1. IrGaSn [No. 216], (111) face: PET-MAD (on structures that it relaxed, not DFT) MLIP activation barrier Ea for H2O dissociation from the gas phase at MLIP-optimized geometries 0.20 eV, dissociation barrier of adsorbed H2O (MLIP, on MLIP-relaxed structures) 0.46 eV